Simulation summary

formula, symmetry, case, method, result
As2Ga3InN2, "P3m1, no. 156", -, DFT-r2SCAN, "stiffness matrix element C44 33.66 GPa; Poisson's ratio (Hill) 0.308; speed of sound (longitudinal, polycrystalline) 4.956 km/s; aggregate shear-wave velocity V_S 2.610 km/s; Debye temperature (elastic) 333.2 K"
Al5NP3As, Imm2, "(010) surface, 7.5 Å film", DFT-PBEsol, average nearest-neighbor distance ⟨d_NN⟩ 2.207 Å; film thickness measured between the outermost atomic centers 6.812 Å; min. internuclear distance 1.867 Å
Ag3Ba2S2Se2 (100), "I4/mmm, no. 139", 9.5 Å film, DFT-r2SCAN, work function φ 5.04 eV
Cd3Hg2Mg2S8Zn, "Pm, no. 6", -, DFT-HSE06, average volume per atom 24.2 Å³ per atom